Computed values

the gas-phase dissociative ionization e⁻ + Al(SiMe3)Cl2 → Al(SiMe3)Cl⁺ (rearranged) + Cl + 2 e⁻ by ωB97M-V//ωB97X-D3(BJ) (remark: not checked against measurements) => minimum energy thermochemically required for the reaction at 0 K 10.70 eV
Sc on W's site in free-standing monolayer 2H-WSe2 by HSE06 (remark: not checked against measurements) => formation enthalpy of the neutral defect with respect to hcp Sc and bcc W -0.36 eV
the gas-phase dissociation SnMe3(SiH3) → SnMe3 + SiH3 by PBE0-D3(BJ)//ωB97X-D3(BJ) (remark: not checked against measurements) => bond strength (BDE, 0 K) 2.81 eV
Ru(dmbd)(CO)3 adsorbed on Ru(10-11), dmbd: 2,3-dimethylbutadiene by detailed balance with unit sticking on RPBE//rev-vdW-DF2 (remark: the same calculation in rev-vdW-DF2 missed its lab check on binding energies; some starts fell apart, so it may be short-lived) => log10 of the rate constant for desorption in s⁻¹ at 200 °C 4.0, log10 of the rate constant for desorption in s⁻¹ at 300 °C 6.9, log10 of the rate constant for desorption in s⁻¹ at 400 °C 8.9